DFT results

Q: What does PET-MAD-S 1.6+D3(BJ) (machine-learned potential) give for Mo$_{3}$WS$_{5}$Se$_{3}$ (Cm) (under biaxial strain of +1.5% in the (100) plane)?
A: The energy relative to the unstrained structure is 6.668 meV per atom and the mean in-plane stress σ$_{∥}$ (positive = tensile) is 3.636 GPa.

Task: estimate the SevenNet-0 (machine-learned potential) result for Ti$_{2}$NF$_{2}$Cl (Pmmm) (remark: without LO-TO splitting).
Answer: highest phonon wavenumber at q = 0 (without LO–TO splitting) 506 1/cm